Simulation summary

r2SCAN gives TlScMo₂O₈ (space group P3̄m1, No. 164) a frequency of the strongest IR mode of 789 cm⁻¹, an integrated IR intensity (strongest peak) of 7232 km/mol, an infrared intensity sum of 12180 km/mol and a highest infrared-active longitudinal optical mode frequency of 972 cm⁻¹. r2SCAN+rVV10 and r2SCAN predicts that Th(SO₄)(TeO₃) (space group P2₁/c, No. 14) has a frequency of the strongest IR mode of 1102 cm⁻¹, an integrated IR intensity (strongest peak) of 1156 km/mol, an infrared intensity sum of 8392 km/mol and a highest infrared-active longitudinal optical mode frequency of 1263 cm⁻¹. r2SCAN+rVV10 and HSE06 gives Sr₂VS₄ (space group P2₁/m, No. 11) a frequency of the strongest IR mode of 444 cm⁻¹, an integrated IR intensity (strongest peak) of 600 km/mol, an infrared intensity sum of 2779 km/mol and a highest infrared-active longitudinal optical mode frequency of 501 cm⁻¹. r2SCAN and HSE06 gives Gadox (Gd₂O₂S) a frequency of the strongest IR mode of 350 cm⁻¹, an integrated IR intensity (strongest peak) of 1839 km/mol, an infrared intensity sum of 3788 km/mol and a highest infrared-active longitudinal optical mode frequency of 550 cm⁻¹. r2SCAN and HSE06 gives CuZnP₄O₁₂ (space group C2/c, No. 15) a frequency of the strongest IR mode of 1021 cm⁻¹, an integrated IR intensity (strongest peak) of 2314 km/mol, an infrared intensity sum of 13100 km/mol and a highest infrared-active longitudinal optical mode frequency of 1369 cm⁻¹. r2SCAN gives Pb₄Zr₃TiO₁₂ (space group P1, No. 1) a frequency of the strongest IR mode of 254 cm⁻¹, an integrated IR intensity (strongest peak) of 3344 km/mol, an infrared intensity sum of 29766 km/mol and a highest infrared-active longitudinal optical mode frequency of 800 cm⁻¹. r2SCAN and HSE06 gives LaCu2O4 (space group I41/a) a frequency of the strongest IR mode of 475 cm⁻¹, an integrated IR intensity (strongest peak) of 1131 km/mol, an infrared intensity sum of 3529 km/mol and a highest infrared-active longitudinal optical mode frequency of 626 cm⁻¹. PBEsol+U gives MgCrF₆ (space group R3̄, No. 148) a frequency of the strongest IR mode of 586 cm⁻¹, an integrated IR intensity (strongest peak) of 1372 km/mol, an infrared intensity sum of 3272 km/mol and a highest infrared-active longitudinal optical mode frequency of 711 cm⁻¹. r2SCAN gives Zr₂FePdSb₂ (space group I4̄2d, No. 122) a frequency of the strongest IR mode of 245 cm⁻¹, an integrated IR intensity (strongest peak) of 1633 km/mol, an infrared intensity sum of 3506 km/mol and a highest infrared-active longitudinal optical mode frequency of 288 cm⁻¹. r2SCAN gives SrBiO₂I (space group Cmcm, No. 63) a frequency of the strongest IR mode of 291 cm⁻¹, an integrated IR intensity (strongest peak) of 1449 km/mol, an infrared intensity sum of 3000 km/mol and a highest infrared-active longitudinal optical mode frequency of 563 cm⁻¹. r2SCAN gives CaPbO3 (space group Pnma) a frequency of the strongest IR mode of 371 cm⁻¹, an integrated IR intensity (strongest peak) of 543 km/mol, an infrared intensity sum of 3921 km/mol and a highest infrared-active longitudinal optical mode frequency of 623 cm⁻¹. r2SCAN+rVV10 and r2SCAN predicts that Sr5N2Se2 (space group C2/m) has a frequency of the strongest IR mode of 286 cm⁻¹, an integrated IR intensity (strongest peak) of 1511 km/mol, an infrared intensity sum of 5471 km/mol and a highest infrared-active longitudinal optical mode frequency of 425 cm⁻¹. r2SCAN+rVV10 and r2SCAN gives NaBrO₂·3H₂O (space group P1̄, No. 2) a frequency of the strongest IR mode of 3421 cm⁻¹, an integrated IR intensity (strongest peak) of 2091 km/mol, an infrared intensity sum of 10023 km/mol and a highest infrared-active longitudinal optical mode frequency of 3579 cm⁻¹. r2SCAN+U and HSE06 predicts that CrIrF₆ (space group R3̄, No. 148) has a frequency of the strongest IR mode of 537 cm⁻¹, an integrated IR intensity (strongest peak) of 1589 km/mol, an infrared intensity sum of 2735 km/mol and a highest infrared-active longitudinal optical mode frequency of 674 cm⁻¹. r2SCAN+U and HSE06 gives Mg2FeF6 (space group P42/mnm) a frequency of the strongest IR mode of 460 cm⁻¹, an integrated IR intensity (strongest peak) of 848 km/mol, an infrared intensity sum of 2352 km/mol and a highest infrared-active longitudinal optical mode frequency of 600 cm⁻¹. r2SCAN gives BaBi₂Al₂O₇ (space group R32, No. 155) a frequency of the strongest IR mode of 716 cm⁻¹, an integrated IR intensity (strongest peak) of 1680 km/mol, an infrared intensity sum of 7257 km/mol and a highest infrared-active longitudinal optical mode frequency of 961 cm⁻¹.